{"formula": "aqueous Zr(OH)3-OZr(OH)3 + HF2⁻ reaction (Zr–O cleavage, ZrO2 cluster model)", "case": "with 3 extra explicit water molecules and 1 M etchant, route where the new group first attaches to the metal", "xc": "LC-ωPBE-D3(BJ)/SMD//B3LYP-D4", "remark": "this method missed its lab check; includes the metal's uptake of water; the metal may hold too few waters; forms with a further bridge, which can be much lower, were left out", "relative Gibbs energy of the pre-reactive complex (25 °C, separated reactants as zero) [kJ/mol]": -25.5, "Gibbs free energy of the first transition state (Zr-F bond formation) relative to the separated reactants at 25 °C [kJ/mol]": -8.7, "G(first intermediate) − G(separated reactants) at 25 °C (intermediate with the bond intact and a new non-water group on the metal) [kJ/mol]": -89.5, "ΔG_TS2 relative to the free reactants (Zr-F bond forming, T = 25 °C) [kJ/mol]": -47.6, "ΔG of the second intermediate vs. separated reactants (bond intact, new ligand other than H2O on the metal, 25 °C) [kJ/mol]": -116.6, "Gibbs free energy of TS3 (2 H transfers) relative to the separated reactants at 25 °C [kJ/mol]": -82.5}
{"formula": "reactant complex of the gas-phase reaction Si(CH3)2(N(CH3)2)2 + SiH3NHSiH3 → Si(CH3)2(N(CH3)2)(N(SiH3)2) + HN(CH3)2", "case": "singlet; second reactant: a molecular model of an imide bridge; surface modeled: silicon nitride", "xc": "PW6B95-D3(BJ)//ωB97X-D3(BJ)", "remark": "not checked against measurements", "H_rel (298 K, separated reactants as zero) [kJ/mol]": -28.3}
{"formula": "a-In-Ga-O (cation ratio In:Ga = 1:5)", "case": "O atom (bonded to 3 Ga; 3.14 Å from the defect) at an O vacancy (charge +2; the missing O was bonded to 1 In and 3 Ga; nearest metals In at 2.0 Å, Ga at 2.2 Å, Ga at 2.4 Å, Ga at 2.8 Å and Ga at 3.3 Å)", "xc": "HSE06 on r²SCAN geometries", "remark": "such values missed their lab check; a learned potential made the glass; includes a lasting rearrangement of the glass", "C_Q (e²qQ/h) of ¹⁷O [MHz]": 6.91}
{"formula": "polar Pca2₁ phase of ZrO2 with 6.25 cat.% Ge", "case": "uniform switching through the tetragonal structure, (001) film, ε_biax = -1%, one quasirandom Zr30Ge2O64 cell", "xc": "DFT-r2SCAN", "remark": "not checked against measurements", "activation barrier for ferroelectric switching [meV per formula unit]": 23.2, "energy offset of the reversed-polarization state from the starting state, without dopant migration [meV per formula unit]": 10.7, "c-axis spontaneous polarization, half the polarization change on switching [μC/cm²]": 45.0}
{"formula": "In-Ga-Zn oxide (amorphous, 1:2:1 metal atomic ratio)", "case": "H on metal at interstitial H (charge -1)", "xc": "LAK on r²SCAN geometries", "remark": "such values missed their lab check, which had only other elements; a learned potential made the glass; most sites include a lasting rearrangement of the glass; most sites probably have a lower form", "unsigned quadrupolar coupling C_Q of the ²H nucleus, average of 15 sites [MHz]": 0.061, "²H nuclear quadrupole coupling constant C_Q (absolute value, minimum over 15 sites) [MHz]": 0.032, "largest absolute ²H quadrupole coupling constant C_Q among 15 sites [MHz]": 0.084, "standard deviation (1σ) of the magnitude of the ²H quadrupolar coupling constant C_Q over 15 sites [MHz]": 0.015, "size of the quadrupole coupling C_Q of ²H (mean over the 6 sites where it's bonded to 1 Ga and 1 Zn) [MHz]": 0.065, "size of the quadrupole coupling C_Q of ²H (mean over the 4 sites where it's bonded to 1 In and 1 Zn) [MHz]": 0.055}
{"formula": "amorphous SiO2 surface with OH at an areal density of 4.1 nm⁻²", "case": "Si atom (in Cl3Si; bonded to 3 Cl, and to O of the surface) of the adsorbed product of the step O-H* + Si(nPr)Cl3 → O-SiCl3* + C3H8, surface concentration Γ = 0.69 nm⁻²", "xc": "r²SCAN+rVV10", "remark": "one small patch, and a learned potential made the glass; the surface is metastable, as it has a lower form; the product may have lower forms", "length of the shortest silicon–chlorine bond [Å]": 2.01, "d_max(Si–Cl) [Å]": 2.05, "d(Si–O_surf) [Å]": 1.60, "height relative to the topmost heavy atom of the surface before adsorption [Å]": 0.4}
{"formula": "bcc-W(110)/7-monolayer bcc-Ta(110)/bcc-W(110) stack", "case": "listed bottom to top, strain ≤ 2.7%, close-packed rows parallel", "xc": "DFT-PBEsol", "remark": "the same calculation in r2SCAN missed its lab check; an idealized interface", "work of adhesion between the tantalum and the upper tungsten [J m-2]": 6.56}
{"formula": "bare Cu(111)", "case": "ordered monolayer of the thiol C12H26S (R-SH → RS* + ½ H2, R = dodecyl), 5.21 molecules per nm², 2 per cell", "xc": "r²SCAN+rVV10 on rev-vdW-DF2 geometries", "remark": "this kind of calculation missed its lab check; without the metal adatoms that real thiolates bind; such changes were mostly too negative", "WF shift vs. uncoated substrate [eV]": -1.49}